Task: estimate the r²SCAN+rVV10 result for AgAuO3 [C2].
Answer: heat of formation -0.14 eV/atom

Q: What does r2SCAN meta-GGA give for orthorhombic InGaF₆ [Pbcn]?
A: The heat of formation is -2.84 eV/atom.